Task: estimate the r2SCAN meta-GGA result for sample 14 of the contact of amorphous Ti0.50Si0.50 on silicon with Si replaced by As at plane 2, site 1 (4 Si neighbours).
Answer: V_doped − V_undoped 2.49 Å³, remaining energy difference once the dopant is removed 0.00060 eV and unsigned residual change in volume following dopant removal 0.013 Å³

Q: What does HSE06 (VASP, on relaxed structures, arrangements: 3, cutoff ev: 460, mesh: 1, relaxer: hse06, test path: True) give for a-SiO2 model B with Cu hopping by the O-Si(IV)-O route around site 70 (Si-O-Si = 132° and 141°, charge q = +1)?
A: The migration barrier is 0 eV.

Task: estimate the r2SCAN (VASP, on a learned potential's structure, cutoff ev: 450, grain ang: 15, mesh ang: 45, relaxed ang: 10, semicore: True) result for the clean Σ5(210) Mo GB.
Answer: interfacial energy of the grain boundary 2.219 J/m2

Task: estimate the HSE06 (CP2K, on a learned potential's structure) result for model B of the Si(001)–SiO2 interface at a strain of -0.1% with one silicon atom moving along the O–Si⁴⁺–O unit around site 1 (Si–O–Si = 123° and 150°).
Answer: migration barrier 0 eV

Q: What does r2SCAN meta-GGA give for a Σ11(332) grain boundary in Mo with S in hole 2?
A: The energy of segregation per defect is -2.44 eV, the interfacial energy of the grain boundary is 0.27 J/m2, the grain boundary excess volume is 0.677 Å and the specific grain boundary resistance is 1.213 fΩ m².

Q: What does MP2 (PySCF, basis: jun-cc-pV(Q+d)Z) give for the insertion of Al(CH3) into H3Si-SiH2CH3?
A: The ΔE of reaction is -111.96 kJ mol⁻¹.

Q: What does BEEF-vdW (VASP, free layers: 2, k points: 12, layers: 4) give for oxygen on the (0001) face of osmium?
A: The adsorption energy ΔE_O at θ = 1/4 ML is -2.41 eV, the adsorption energy of oxygen on increasing the coverage from 1/4 to 1/2 ML is -1.95 eV and the E_ads(O) from 1/2 to 1 ML is -1.32 eV.

Q: What does HSE06 hybrid DFT give for F hopping along Si¹⁺-O-Si⁴⁺ at a Si(110)/SiO2 interface, model C (across 10: Si-O-Si 135°) with charge -1?
A: The migration barrier is 2.78 eV.

Q: What does HSE06 (VASP, on a learned potential's structure, mesh: 2) give for the elementary sulfur diffusion step along Si⁰–Si³⁺–O in structure B of the (001)-oriented Si–SiO2 interface (entry 54 with Si–Si = 2.34 Å and Si–O–Si = 153°) strained by -1.5%?
A: The migration barrier is 3.73 eV.

Q: What does BEEF-vdW (VASP, hop ceiling: 3) give for oxygen on Rh(111) at -2% strain, after 4.7 L of O2 at 450 K?
A: The adsorption energy E_ads of the final O adatoms is -1.62 eV and the mean ΔE_ads per adsorbed O atom is -1.66 eV.

Task: estimate the r2SCAN (our DFT code, on VASP's structure) result for sample 3 of the contact of amorphous Ni0.50Si0.50 on silicon with Si replaced by As at plane 2, site 1 (4 Si neighbours).
Answer: segregation energy ΔE_seg vs. bulk -0.93 eV and n-SBH change -0.555 eV

Q: What does r2SCAN (our DFT code, cutoff ev: 550, lead ang: 28, mesh ang: 32, transmission mesh ang: 130) give for a Σ11(113) grain boundary in Co with N in hole 1?
A: The specific grain boundary resistance is 0.974 fΩ m².

Task: estimate the HSE06 + SOC result for Al for Ge in the film (site 1, with 5 Ti and 1 Ge as neighbours) at a contact of amorphous Ti0.50(Si,Ge)0.50 on Si0.5Ge0.5, sample 13.
Answer: segregation energy ΔE_seg vs. bulk -0.89 eV and n-SBH change -0.114 eV

Task: estimate the r2SCAN (VASP, relaxed) result for a-Ti0.50Si0.50/Si contact sample #7 with Si-site B in the film (site #11, neighbors 7 × Ti, 2 × Si).
Answer: segregation energy ΔE_seg vs. bulk -0.35 eV, n-SBH change -0.017 eV and V_doped − V_undoped -7.97 Å³

Q: What does r2SCAN (our DFT code, on a learned potential's structure, coarse mesh) give for the O-doped Ru (11-22) GB (interstitial site 3)?
A: The energy of segregation per defect is -0.17 eV.

Q: What does r2SCAN meta-GGA give for sample 2 of the contact of amorphous Ti0.33Si0.67 on silicon with Si replaced by P at plane 3, site 1 (4 Si neighbours)?
A: The V_doped − V_undoped is 0.793 Å³, the remaining energy difference once the dopant is removed is 0.0020 eV and the unsigned residual change in volume following dopant removal is 0.63 Å³.